Simulation summary

RhPd2Zn5 in I4/mmm by r²SCAN → CIELAB lightness L* 80, a* value 0.00, CIELAB b* 16, colour coordinate C* (CIELAB) 16
Sc2HfNi4Ge2Si2 in Immm by r²SCAN → CIELAB lightness L* 75, a* value -3, CIELAB b* 2, colour coordinate C* (CIELAB) 4
La2Pt15Au2 in R-3m by r²SCAN → CIELAB lightness L* 82, a* value 1, CIELAB b* 2, colour coordinate C* (CIELAB) 2
Sc2Pt3Si2 in Pbam by r²SCAN → CIELAB lightness L* 77, a* value 0.00, CIELAB b* 5, colour coordinate C* (CIELAB) 5
Ca2GaGe2 in P4/mbm by r²SCAN → CIELAB lightness L* 76, a* value -1, CIELAB b* 0.00, colour coordinate C* (CIELAB) 1
BaMg2Zn4Al in R-3m by r²SCAN → CIELAB lightness L* 88, a* value -2, CIELAB b* 1, colour coordinate C* (CIELAB) 2
Pd7AuP2 in I4/mmm by r²SCAN → CIELAB lightness L* 75, a* value 5, CIELAB b* 0.00, colour coordinate C* (CIELAB) 5
BaIr in P63/mmc by r²SCAN → CIELAB lightness L* 73, a* value 5, CIELAB b* -3, colour coordinate C* (CIELAB) 6
LaRhZn in Pnma by r²SCAN → CIELAB lightness L* 79, a* value -2, CIELAB b* -1, colour coordinate C* (CIELAB) 3
CeEuCo4Si4 in P4/mmm by r²SCAN → CIELAB lightness L* 74, a* value 0.00, CIELAB b* 11, colour coordinate C* (CIELAB) 11
Ba7Bi2AsO2 in I4/mmm by r2SCAN+rVV10 → CIELAB lightness L* 63, a* value -4, CIELAB b* -1, colour coordinate C* (CIELAB) 4
La3Pt4Ge2 in C2/m by r²SCAN → CIELAB lightness L* 73, a* value 10, CIELAB b* 6, colour coordinate C* (CIELAB) 12
Sc2CuAl3 in P63/mmc by r²SCAN → CIELAB lightness L* 79, a* value -2, CIELAB b* 4, colour coordinate C* (CIELAB) 5
Sr2Pd4AuSb3 in P-4m2 by r²SCAN → CIELAB lightness L* 75, a* value 6, CIELAB b* 7, colour coordinate C* (CIELAB) 9
PrNi2Ge2 in I4/mmm by r²SCAN → CIELAB lightness L* 68, a* value 0.00, CIELAB b* -2, colour coordinate C* (CIELAB) 2
TbPtSi in Pnma by r²SCAN → CIELAB lightness L* 72, a* value 2, CIELAB b* 5, colour coordinate C* (CIELAB) 5
Y2Ni2Cu in C2/c by r²SCAN → CIELAB lightness L* 80, a* value 0.00, CIELAB b* -1, colour coordinate C* (CIELAB) 1
YAuGa in Imm2 by r²SCAN → CIELAB lightness L* 75, a* value 0.00, CIELAB b* 6, colour coordinate C* (CIELAB) 6
YRhPd2Ga4 in R-3m by r²SCAN → CIELAB lightness L* 76, a* value 2, CIELAB b* 5, colour coordinate C* (CIELAB) 6
InHf4N3 in P63/mmc by r²SCAN → CIELAB lightness L* 83, a* value -3, CIELAB b* 1, colour coordinate C* (CIELAB) 3
Ba2CaMg9 in R-3m by r²SCAN → CIELAB lightness L* 85, a* value 1, CIELAB b* 0.00, colour coordinate C* (CIELAB) 1
Mg2Rh5GaB2 in P4/mbm by r²SCAN → CIELAB lightness L* 74, a* value 0.00, CIELAB b* 2, colour coordinate C* (CIELAB) 2
Y5In2Si in Pbam by r²SCAN → CIELAB lightness L* 74, a* value 5, CIELAB b* 5, colour coordinate C* (CIELAB) 7
MnP-type zirconium monotelluride in Pnma by r²SCAN → CIELAB lightness L* 71, a* value 1, CIELAB b* 4, colour coordinate C* (CIELAB) 4